SnIn3O6 (0001) surface (R-3, no. 148) by r2SCAN → ionization energy 6.13 eV
ClF8P (110) surface (P-1, no. 2) by r2SCAN+rVV10 → ionization energy 9.54 eV
Y2W3O12 (C2/c), (010) surface by r2SCAN → ionization energy 8.09 eV
GaKCs2OS2 (110) surface (P2_1/c, no. 14) by r2SCAN → ionization energy 3.81 eV
Ta2Bi4SrO11Te (100) surface (Pmc2_1, no. 26) by r2SCAN → ionization energy 5.49 eV
Sn3Te2Se (100) surface (Pnma, no. 62) by r2SCAN+rVV10 → ionization energy 4.52 eV
GaLuO3 (11-20) surface (P6_3cm, no. 185) by r2SCAN → ionization energy 6.21 eV
AgScTe2 (R-3m), (10-14) surface by r2SCAN → ionization energy 4.99 eV
Ba2YAlO5 (P21/m), (101) surface by r2SCAN → ionization energy 3.42 eV
MoWZnN4 (11-20) surface (R3m, no. 160) by r2SCAN → ionization energy 3.92 eV
pyrite-type stannic oxide (111) surface by r2SCAN+rVV10 → ionization energy 8.05 eV; vs observed: SnO2 (P42/mnm): ionisation energy 7.9 eV (valence band maximum relative to vacuum)
ZrBiYO4Se (11-20) surface (R3m, no. 160) by r2SCAN+rVV10 → ionization energy 5.24 eV
InCd2AsS2 (100) surface (Cmc2_1, no. 36) by r2SCAN+rVV10 → ionization energy 5.74 eV
Pb4TeF6 (01-15) surface (R-3m, no. 166) by r2SCAN+rVV10 → ionization energy 4.92 eV
ordered Sn0.25Ge0.75O2 (100) surface (Cmmm, no. 65) by r2SCAN → ionization energy 7.81 eV
Cd3Cs2Te4 (001) surface (Ibam, no. 72) by r2SCAN+rVV10 → ionization energy 3.08 eV